According to DFT-PBEsol, LiLa2FeO6 [R-3] (-3% biaxial strain in the (11-20) plane) (remark: not the ground state) has a maximum site-projected spin moment of 2.192 Bohr magnetons, an elastic strain energy of 16.58 meV per atom and an avg. in-plane stress (+ = tension) of -8.634 GPa.
According to PET-OMat-S (machine-learned potential), ZrMn2Al5 [I4/mmm] has a Debye temperature from elastic wave velocities of 537.0 K.
According to WC, RuCu3Ga5 [I-4m2, no. 119] (under an applied pressure of 10 GPa) has a theoretical band-gap energy of 0.00 eV.
According to DFT-PBEsol, Fe7Co2Al3 [Immm, no. 71] (Immm atomic arrangement with 33% mixed pairs) has a total magnetic moment per atom of 1.32 Bohr magnetons per atom.
At the DFT-PBEsol level, SrRh2O6 [P-31m, no. 162] (remark: doubtful) shows a mean atomic volume of 13.5 Å3/atom.
According to SCAN+rVV10, Hf4Zr2GaBi2 [Amm2] has an electronic density of states near the Fermi level (within about 0.2 eV) of 0.340 states/eV per atom.
At the EAM (force field) level, NiAg4Al5 [P3m1, no. 156] (remark: doubtful: it relaxed to a cell whose proportions differ from the given one's by over 8%) shows a mean atomic volume of 16.3 Å3/atom.
According to DFT-r2SCAN, Rb2TlLuCl6 [P4/mmm, no. 123] has a me* of 0.89 m0.
At the LAK level, W2CoAl3 [R-3m, no. 166] ((0001) biaxial strain, ε = +3%) shows a theoretical band-gap energy of 0.00 eV.
According to DFT-r2SCAN, Ag5SbO4Te [P4/nmm, no. 129] (remark: doubtful: the gap is so narrow that the bands may be crossed or inverted) has a theoretical lowest direct bandgap of 0.477 eV.
According to PET-OMat-S (machine-learned potential), L10 CoPt [P4/mmm] (+1% uniaxial strain along [001]) has an elastic strain energy of 0.734 meV per atom and a uniaxial normal stress (compression negative) of 1.773 GPa.
According to DFT-PBEsol, Hg3Zn3SSe5 [P3m1, no. 156] ((0001) biaxial strain, ε = +3.6%) has an elastic strain energy of 17.22 meV per atom and an avg. in-plane stress (+ = tension) of 3.130 GPa.
According to MACE-MPA-0 (machine-learned potential), Ag8Ni [I4/mmm, no. 139] ((001) biaxial strain, ε = +1.5%) has an elastic strain energy of 1.466 meV per atom and an avg. in-plane stress (+ = tension) of 0.850 GPa.
According to PET-MAD-S 1.6 (machine-learned potential), BeZnSn2As4 [I-4, no. 82] has a G_Hill of 37.49 GPa, a modulus of elasticity (Hill average) of 93.25 GPa, a stiffness matrix element C11 of 94.55 GPa, a stiffness matrix element C12 of 42.52 GPa, a stiffness matrix element C13 of 43.97 GPa and a stiffness matrix element C33 of 95.33 GPa.
According to optPBE-vdW, TiIrCoAl [F-43m, no. 216] has a Debye temperature from elastic wave velocities of 415.2 K.
According to GFN1-xTB (tight binding), SiSn [F-43m] (remark: without LO-TO splitting) has a highest optical phonon frequency at Γ of 359 cm⁻¹.
At the DFT-r2SCAN level, NiPt3O8 [P-3m1, no. 164] ((0001) plane strained biaxially by +2.25%, remaining dimensions unchanged) shows a hole eff. mass (directional harmonic avg.) of 2.705 m0.
At the DFT-HSE06 level, LuAlC [Cmcm] shows an electronic density of states near the Fermi level (within about 0.2 eV) of 0.079 states/eV per atom.
According to MACE-MPA-0 (machine-learned potential), Mo2RuCo5 [Amm2, no. 38] (remark: without LO-TO splitting) has a highest optical phonon frequency at Γ of 223 cm⁻¹.
According to PBEsol+DMFT, BaNiCl6 [R-3m, no. 166] has a largest long-lived d-shell local moment in the paramagnetic state of 0.019 Bohr magnetons and a maximum short-time (τ = 0) d-shell moment of 1.169 Bohr magnetons.
At the AM05 level, K2AgCuTe2 [P-6m2] shows a me* of 0.10 m0.
According to DFT-r2SCAN, Cr2RhCu [P4/mmm, no. 123] has a mean atomic volume of 13.3 Å3/atom.
At the OFR2 level, Sn5Se6 [C2/m, no. 12] (remark: doubtful: it includes the strain energy of another functional's geometry) shows a formation enthalpy of -0.40 eV atom⁻¹.
At the PET-MAD-S 1.6+D3(BJ) (machine-learned potential) level, Ag2MgSiSeTe3 [Cm, no. 8] shows a mean atomic volume of 29.0 Å3/atom.
According to r2SCAN+D3(BJ), SO4 [C2/c] has a total magnetic moment per atom of 0.40 Bohr magnetons per atom.
At the r2SCAN+D3(BJ) level, 1T-niobium disulfide [P-3m1, no. 164] (under an applied pressure of 0.5 GPa) shows a mean atomic volume of 19.0 Å3/atom.
According to MS2, YScInN3 [Imm2, no. 44] (remark: doubtful) has a hole eff. mass (directional harmonic avg.) of 0.625 m0.
At the DFT-PBEsol level, K2PdTe2 [Cmc21, no. 36] shows an E_onset (α = 10 μm⁻¹) of 1.458 eV, a refractive index at a wavelength of 589 nm of 1.900, a refractive index at a wavelength of 193 nm of 1.389 and a k (193 nm) of 1.304.
According to AK13, B-tantalum pentoxide (uniaxial strain ∥ [100]: -1.5%) (remark: doubtful) has a hole eff. mass (directional harmonic avg.) of 5.590 m0.
At the DFT (LDA) level, AuSn [P4/mmm, no. 123] shows an electronic density of states near the Fermi level (within about 0.2 eV) of 0.431 states/eV per atom and a Fermi-surface average of vF of 11.96 10⁵ m/s.
According to r2SCAN-L, InSc2CSn [P4/mmm] has a power reflection coefficient at 589 nm of 53.63 %, a refractive index at a wavelength of 589 nm of 3.477, a k (589 nm) of 3.154, a refractive index at a wavelength of 193 nm of 1.185 and a k (193 nm) of 2.000.
At the DFT-HSE06 level, Mn3Fe9NiPd2 [Cm, no. 8] (in the Mn3Fe9Co2Ni lattice) shows a total magnetic moment per atom of 2.48 Bohr magnetons per atom.